Calculated properties

Within MACE-MPA-0 (machine-learned potential), wolframite-type ScNbO4 (P2/c) is found to have a highest zone-centre vibration of the computed cell of 778.2 cm⁻¹.
InSb was studied in PBE+D4 (remark: doubtful), where its highest zone-centre vibration of the computed cell equals 170.0 cm⁻¹.
Cs2Rb3KBr6 (Cmmm) was studied in LDA, where its highest zone-centre vibration of the computed cell equals 108.2 cm⁻¹ and its energy of mixing from CsRbBr2 and RbKBr2 in the P4/mmm structure equals 8.309 meV/atom.
Within r2SCAN, ordered Sc0.75In0.25N (Pm-3m) is found to have a highest zone-centre vibration of the computed cell of 544.2 cm⁻¹ and an energy of mixing from ScN and InN in the Fm-3m structure of 45.68 meV/atom.
Within MACE-MPA-0 (machine-learned potential), NaLiCu2TiSe4 (P-42m) is found to have a highest zone-centre vibration of the computed cell of 348.6 cm⁻¹.
Within WC, NaBaPbReO6 (F-43m) is found to have a highest zone-centre vibration of the computed cell of 836.3 cm⁻¹.
PbCdHgSeTe2 (Cm) was studied in PET-MAD-S 1.6 (machine-learned potential), where its highest zone-centre vibration of the computed cell equals 174.6 cm⁻¹.
Within PET-OMat-S (machine-learned potential), CdFeO2 (I4122) is found to have a highest zone-centre vibration of the computed cell of 550.9 cm⁻¹.
cubic SrSnO3 (Pm-3m) was studied in PBE+D3, where its highest zone-centre vibration of the computed cell equals 814.8 cm⁻¹.
ordered Hf0.5Ti1.5SO3 (C2/m) was studied in PBE, where its highest zone-centre vibration of the computed cell equals 700.8 cm⁻¹ and its hole mass (harmonic mean over directions) equals 0.445 m_e.
Within SCAN, rock-salt LiCl (Fm-3m) (remark: doubtful) is found to have a highest zone-centre vibration of the computed cell of 253.2 cm⁻¹.
Ca3MgOF6 (Pmn21) was studied in SevenNet-0 (machine-learned potential), where its highest zone-centre vibration of the computed cell equals 502.3 cm⁻¹ and its energy of mixing from Mg4OF6 and Ca4OF6 in the P42/nmc structure equals 17.64 meV/atom.
Within PBE, AlBP2 (Cm) is found to have a highest zone-centre vibration of the computed cell of 711.6 cm⁻¹ and an energy of mixing from BP and AlP in the P63mc structure of 166.4 meV/atom.
ordered Cd0.5Hg0.5Te (P-4m2) was studied in BLYP, where its highest zone-centre vibration of the computed cell equals 121.1 cm⁻¹ and its energy of mixing from CdTe and HgTe in the F-43m structure equals 3.802 meV/atom.
Within PET-MAD-S 1.6 (machine-learned potential), Ca3Hg3As2P (P-6) is found to have a highest zone-centre vibration of the computed cell of 183.7 cm⁻¹.
Within MACE-MPA-0+D3(BJ) (machine-learned potential), InP is found to have a highest zone-centre vibration of the computed cell of 320.4 cm⁻¹.
Within PBE, Zn2CdS3 (Cmc21) is found to have a highest zone-centre vibration of the computed cell of 311.9 cm⁻¹ and an energy of mixing from CdS and ZnS in the P63mc structure of 4.108 meV/atom.
Within vdW-DF-cx, B2 CsCl is found to have a highest zone-centre vibration of the computed cell of 130.2 cm⁻¹.
Within SevenNet-l3i5 (machine-learned potential), ordered PbHf0.5Ti0.5O3 (I4/m) is found to have a highest zone-centre vibration of the computed cell of 773.5 cm⁻¹.
Within PBEsol, ordered Hf0.75Ti0.25O2 (Immm) is found to have a highest zone-centre vibration of the computed cell of 804.1 cm⁻¹ and an energy of mixing from TiO2 and HfO2 in the P42/mnm structure of 17.74 meV/atom.
rhombohedral In2O3 was studied in PBEsol, where its highest zone-centre vibration of the computed cell equals 588.8 cm⁻¹.
Within LAK, zinc-blende SnC is found to have a highest zone-centre vibration of the computed cell of 637.2 cm⁻¹.
Within PET-OMat-S (machine-learned potential), Y2ScAl3N6 (Pmmm) is found to have a highest zone-centre vibration of the computed cell of 699.3 cm⁻¹.
Within PBEsol, ordered GaSb0.25P0.75 (P-43m) is found to have a highest zone-centre vibration of the computed cell of 335.3 cm⁻¹ and an energy of mixing from GaSb and GaP in the F-43m structure of 60.43 meV/atom.